* amorphous SiO2 surface bearing 4.1 OH groups per nm², reaction O-H* + HfCp2Me2 → O-Hf(C5H5)2Me* + CH4 (HfCp2Me2 = bis(cyclopentadienyl)dimethylhafnium) at a full inhibitor layer of butylphosphonic acid (bound by BuPO3H2 + OH* → PC4H10O3* + H2O; 3.4 per nm²), less one molecule per cell,, 1.45 nm² cell: r2SCAN+rVV10 (remark: not checked against measurements; a higher saddle may lie on the way; one patch of a glass that a learned potential made; the slab has a lower form) E_TS relative to the separated reactants 0.07 eV, surface reaction barrier starting from the adsorbed state 0.87 eV, transition-state destabilization by the inhibitor (positive if raised), inhibited minus uninhibited surface at their respective best sites 0.81 eV